compound & case & theory & zero-point correction to the activation barrier (from the adsorbed state) [eV] & zero-point correction to the transition-state energy (relative to the separated reactants) [eV] & zero-point correction to the adsorption energy before reaction [eV] & zero-point correction to the reaction energy (from the separated reactants to the separated products) [eV] \\
\hline
α-cristobalite SiO$_{2}$(101) surface with 4.9 single silanol groups/nm² & reaction O-Ti(C5H5)(NMe2)2* + NH3 → O-Ti(C5H5)(NH2)(NMe2)* + HNMe2 (co-reactant's ligand exchange; following O-H* + TiCp(NMe2)3 → O-Ti(C5H5)(NMe2)2* + HNMe2; the grafted Ti is bonded to one O of the surface), cell area 1.63 nm² & r2SCAN+rVV10 & -0.02 & 0.08 & 0.10 & 0.03 \\